{"formula": "Cs₂BaCd₂S₄", "sg": "C2/m", "xc": "SevenNet-0 (machine-learned potential)", "heat of formation [eV atom⁻¹]": -1.2}
{"formula": "ordered In₀.₇₅Al₀.₂₅P₀.₅Sb₀.₅", "sg": "Cm", "xc": "SevenNet-0 (machine-learned potential)", "remark": "without LO-TO splitting", "highest phonon wavenumber at q = 0 (without LO–TO splitting) [cm⁻¹]": 375}
{"formula": "Si₂H₈NO₂P", "sg": "P2₁/c", "xc": "HSE06+D3", "calculated E_g^dir [eV]": 4.393}
{"formula": "C₂Br₆Zn", "sg": "P2₁/c", "case": "pressurized to 2 GPa", "xc": "HLE17", "electron band mass [m₀]": 1.20}
{"formula": "Sc₄IrAg₂Zn", "sg": "R-3m", "case": "pressurized to 4 GPa", "xc": "DFT (r2SCAN)", "unit-cell parameter a [Å]": 4.670, "unit-cell parameter c [Å]": 22.88, "ρ_calc [g/cm^3]": 7.530, "average nearest-neighbour interatomic distance [Å]": 2.801, "minimum first-shell coordination distance d_min of Sc [Å]": 2.751, "distance from Sc to its farthest first-shell neighbor [Å]": 3.290}
{"formula": "HfZrV2Se8", "sg": "P2/m", "xc": "rev-vdW-DF2", "heat of formation [eV atom⁻¹]": -1.0}
{"formula": "TlRbLi₂Te₂", "sg": "P4mm", "case": "with the lattice vectors of CsRbLi₂Te₂", "xc": "MACE-MPA-0 (machine-learned potential)", "single-crystal elastic constant C44 [GPa]": 1.66, "ν_H": 0.284}
{"formula": "ordered MgSe₀.₂₅S₀.₂₅Te₀.₅", "sg": "P1", "xc": "hybrid DFT (HSE06)", "relative energy E_rel (reference: I-4 ordering) [meV/atom]": 14.34}
{"formula": "W₆Co₆C", "sg": "Fd-3m", "xc": "DFT (PBE)", "magnetic moment per atom [μB per atom]": 0.1}
{"formula": "W₂HfVN₄", "sg": "R3m", "xc": "r²SCAN-L", "magnetic moment per atom [μB per atom]": 0.1}
{"formula": "SrMgZn₂Ga₂", "sg": "P-3m1", "xc": "hybrid DFT (HSE06)", "calculated band gap E_g [eV]": 0.0}
{"formula": "SrLa₂SnO₆", "sg": "R-3", "xc": "DFT (PBEsol)", "heat of formation [eV atom⁻¹]": -2.9}
{"formula": "ScPtAu7", "sg": "Imm2", "xc": "DFT (PBEsol)", "lowest zone-center optical phonon frequency (negative if imaginary) [cm⁻¹]": 66.11}
{"formula": "SiSe₂ (silicon diselenide)", "sg": "P-3m1", "expt.": "SiSe2 (phase not stated): band gap 2.4 eV", "xc": "SCAN0", "calculated band gap E_g [eV]": 2.0}
{"formula": "Mo8Pd", "sg": "I4/mmm", "xc": "optB88-vdW", "density of states N(E) averaged over approximately E_F ± 0.2 eV [states/eV per atom]": 0.975}
{"formula": "ordered Sn₀.₅Ge₁.₅C₃", "sg": "R3m", "xc": "AM05", "remark": "doubtful: it includes the strain energy of another functional's geometry", "heat of formation [eV atom⁻¹]": 1.0}
{"formula": "NaNbWO₆", "sg": "P-42₁m", "xc": "hybrid DFT (HSE06)", "unit-cell parameter a [Å]": 4.738, "unit-cell parameter c [Å]": 9.972, "ρ_calc [g/cm^3]": 5.872, "average nearest-neighbour interatomic distance [Å]": 1.903, "minimum first-shell coordination distance d_min of Nb [Å]": 1.887, "distance from Nb to its farthest first-shell neighbor [Å]": 2.057}
{"formula": "YScN₂", "sg": "C2/m", "case": "-1.5% axial strain in the [010] direction", "xc": "DFT (PBEsol)", "atomic volume [A^3/atom]": 13}
{"formula": "TeAsCl", "sg": "P3m1", "xc": "PET-MAD-S 1.6+D3(BJ) (machine-learned potential)", "single-crystal elastic constant C44 [GPa]": 15.88, "ν_H": 0.237}
{"formula": "ordered YTe₀.₅S₀.₅", "sg": "R3m", "xc": "BEEF-vdW", "remark": "without LO-TO splitting", "highest phonon wavenumber at q = 0 (without LO–TO splitting) [cm⁻¹]": 291}
{"formula": "RuIn₃", "sg": "P4₂/mnm", "xc": "DFT (PBEsol)", "atomic volume [A^3/atom]": 22}
{"formula": "CoPt₂Ni₅", "sg": "Cmmm", "xc": "DFT (r2SCAN)", "remark": "doubtful: it includes the strain energy of another functional's geometry", "heat of formation [eV atom⁻¹]": -0.1}
{"formula": "BaAu₅Zn", "sg": "I-4m2", "xc": "vdW-DF-cx", "density of states N(E) averaged over approximately E_F ± 0.2 eV [states/eV per atom]": 0.374}
{"formula": "Sc₃As₂Se", "sg": "P-3m1", "case": "+1.5% axial strain in the [11-20] direction", "xc": "hybrid DFT (HSE06)", "calculated band gap E_g [eV]": 0.0}